DFT results

Within r2SCAN meta-GGA, Sn replacing Hf complexed with Ta replacing Hf (Sn_Hf–Ta_Hf) in m-hafnium(IV) oxide (charge -1) is found to have an O Bader charge (one atom, 4.0 Å from the defect center) of -1.33 e, a Hf Bader charge (one atom, 4.1 Å from the defect center) of 2.64 e, a Hf Bader charge (one atom, 4.4 Å from the defect center) of 2.65 e and an O Bader charge (one atom, 5.5 Å from the defect center) of -1.29 e.
Within RPBE//r2SCAN+rVV10, the reaction Zr* + 4 F* + 2 Ga(NMe2)3(g) → Zr vacancy + ZrF2(NMe2)2(g) + 2 GaF(NMe2)2(g) at a top Zr atom (originally bonded to 6 F) on β-ZrF4 (-111) surface (1.80 nm² cell) (remark: r2SCAN+rVV10 missed its lab check on which materials etch) is found to have an energy of the overall reaction per atom removed of 1.18 eV.
Within HSE06 on r2SCAN geometries, an In atom (bonded to 6 O; 3.77 Å from the defect) at interstitial H (charge -1; as H on metal; nearest metals Ga at 1.7 Å, In at 2.3 Å, Ga at 2.9 Å, Ga at 3.2 Å and In at 3.3 Å) in amorphous InGaO_x (In/Ga = 3/1) (remark: such values missed their lab check, which had only other elements; a learned potential made the glass; usually not the lowest form at this charge) is found to have an indium-115 quadrupolar coupling C_Q of 201 MHz.
Within HISS, interstitial O near the a-SiO2/a-InGaZnO4 interface (6.2 Å into the amorphous SiO2 from interface 2, bonded to 1 O + 1 Si at charge 0) (remark: one site in one model; shallow levels aren't counted) is found to have a q for E_VBM ≤ EF ≤ E_CBM in a-InGaZnO4 of 0.00 e.
Within LC-ωPBE-D3(BJ)/SMD//B3LYP-D4 with no outer waters, the aqueous conversion of [Ti(C2O4)2(OH)(H2O)]⁻ (distorted octahedral, singlet, ligand bound by 4 carboxyl O) to [Ti(C2O4)2(OH)(H2O)2]⁻ (pentagonal bipyramidal, singlet, ligand bound by 4 carboxyl O) (balanced by liquid water; ligand, in any protonation state: oxalate) (remark: not checked against measurements) is found to have a standard ΔG at 25 °C of 28.0 kJ mol⁻¹.
Within r2SCAN + Landauer transport, Al at the Σ3 (111)[1-10] STGB of W (bcc) (substituting for W, 5.75 solute atoms per nm²) (remark: this method missed its lab check on pure metals' clean boundaries; the solute changed the boundary's structure; may not be converged) is found to have an excess specific resistance relative to the clean boundary of 1.03 fΩ m², an area-specific resistance of 2.50 fΩ m², a mean reflection coefficient for electrons of 67.9 % and a conductance per area from the Landauer formula of 0.2710 ×10¹⁵ S/m².
Within PBE0-D4//rev-vdW-DF2, solid Cr(C5Me5)(C6H10)(NO) (C6H10 has SMILES C=C(C)C(=C)C) (molecular crystal, space group P21/c, 4 formula units per primitive cell) (remark: the same calculation in rev-vdW-DF2 missed its lab check on differences between like compounds) is found to have a static energy of sublimation ΔE_sub, phonons and molecular vibrations excluded of 93.4 kJ mol⁻¹, a ΔH_sub(298 K) estimated as ΔE_static − 2RT of 88.5 kJ mol⁻¹ and a D4 vdW part of the vibrationless sublimation energy of 99.9 kJ mol⁻¹.
Within PBEsol on rescaled r2SCAN geometries, Br bound to the C vacancy in TaC (tantalum(IV) carbide) (Fm-3m, cubic) (Br next to 6 Ta and 12 C, including the vacancy's formation, Br taken from Br2 gas, removed C referred to the pure element) (remark: not checked against measurements) is found to have an E_sol (no ZPE) of 5.18 eV and an energy of solution corrected for zero-point vibrations using r2SCAN frequencies of 5.21 eV.